Simulation summary

- Ga3AlAs4 (space group Pm), +3% shear strain between [001] and [100]: DFT-LDA orientationally averaged effective hole mass (harmonic average) 0.133 m_0, strain-induced change in total energy 2.210 meV atom⁻¹, shear stress 1.053 GPa
- SnSi₅C₆ (space group #156): DFT (PBE) orientationally averaged effective hole mass (harmonic average) 0.612 m_0
- orthorhombic Sr₂Si (space group #62), under biaxial strain of -0.75% in the (010) plane: DFT-LDA computed energy band gap 0.28 eV
- MoReP₂Cl₂ (space group #8): DFT-LDA DOS within ~0.2 eV of EF 0.481 states/eV per atom